Compound, Symmetry, System, Theory, Remark, Result, measured
ZnGeO3, #148, cell parameters taken from ZnHfO3, r²SCAN, -, static dielectric constant 54.0, -
B2PSb, #160, +1% [0001] uniaxial strain, PBEsol, -, volume 14.8 Å³ per atom, -
In2Bi, #194, -, r²SCAN, -, volume 28.9 Å³ per atom, -
Hf2TiSSe5, #8, -, r2SCAN+D3(BJ), -, formation energy -1.51 eV per atom, -
MgTa3B8, #191, -, PBEsol, -, elastic constant C33 401.9 GPa; elastic constant C44 169.9 GPa; Poisson's ratio (Hill average) 0.184; longitudinal speed of sound in a polycrystal 7.221 km/s; transverse speed of sound in a polycrystal 4.492 km/s; elastic Debye temperature 704.2 K, -
BaCaSiBi, #47, -, HSE06, -, formation energy -0.38 eV per atom, -
Cs3Rb2AuSb2, #166, -, GW (G0W0@PBEsol), -, theoretical smallest direct gap 1.977 eV, -
antiperovskite Sc3InN, -, -, WC, -, density of states within about 0.2 eV of the Fermi level 0.478 states/eV per atom, -
antiperovskite Ca3SnO, Pm-3m, "-4.5% uniaxial strain along [111], other dimensions held", rev-vdW-DF2, -, lowest optical phonon at the zone centre (negative if imaginary) 115.9 cm⁻¹, -
W3Se2Te4, #187, -0.8% [0001] uniaxial strain, rVV10, without LO-TO splitting, highest zone-center phonon 272 cm⁻¹, -
Eu4MgSe2Te3, #160, -, MACE-MPA-0 (machine-learned potential), -, lowest optical phonon at the zone centre (negative if imaginary) 33.30 cm⁻¹, -
CaPbO3, C2/m, -, WC, -, hole mass (harmonic mean over directions) 2.275 m_e, -
ThCdNAs, #166, "under uniaxial strain of +1.5% in the [11-20] direction, other dimensions fixed", HSE06, -, mean distance to the nearest neighbour 2.445 Å; shortest distance from Th to its first shell of neighbours 2.268 Å; longest distance from Th to its first shell of neighbours 2.499 Å, -
Sn4TiS4Se6, P3m1, -, r2SCAN+D3(BJ), -, hole mass (harmonic mean over directions) 1.352 m_e, -
Au3Cu, #65, -, r²SCAN, -, phonon-limited resistivity at 300 K 4.1 μΩ cm, "Au3Cu (Fm-3m): resistivity 2.3 μΩ cm (298 K, disordered, phonon part only)"
ZnAl4Sb4S, #160, -, PET-OMat-S (machine-learned potential), -, volume 28.4 Å³ per atom, -
CaLa2Te3, #164, -, r²SCAN, without LO-TO splitting, highest zone-center phonon 165 cm⁻¹, -
Hf2Mn3Ga, #166, (0001) in-plane biaxial strain of +0.5%, r²SCAN, -, lattice constant a 4.902 Å; lattice constant c 12.45 Å; density 11.37 g/cm³; mean distance to the nearest neighbour 2.600 Å; shortest distance from Hf to its first shell of neighbours 2.866 Å; longest distance from Hf to its first shell of neighbours 3.066 Å, -
ferroelectric LiTaO3, -, "under uniaxial strain of +3% in the [0001] direction, other dimensions fixed", r²SCAN, -, mean distance to the nearest neighbour 1.941 Å; shortest distance from Ta to its first shell of neighbours 1.908 Å; longest distance from Ta to its first shell of neighbours 2.105 Å, -
SrCoS2O8, C2/m, -, HISS, -, theoretical band gap 6.51 eV, -
SnHg2ZnS4, I-42m, -, HSE06, -, density 5.711 g/cm³; mean distance to the nearest neighbour 2.467 Å; lattice constant a 6.050 Å; lattice constant c 11.34 Å; mean distance from the Sn site to its 4 nearest neighbours 2.783 Å, -
Cu2TlAlSe3S, P1, -, rev-vdW-DF2, doubtful: it includes the strain energy of another functional's geometry, formation energy -0.45 eV per atom, -
Li2YScSeS3, #6, -, AM05, -, volume 19.4 Å³ per atom, -
TaW4Ru, #35, -, PBEsol+SOC, -, theoretical band gap 0.00 eV, -